Simulation summary

Sr2SnPbSi (Pm); DFT (PBEsol); volume per atom 30.1 Å3/atom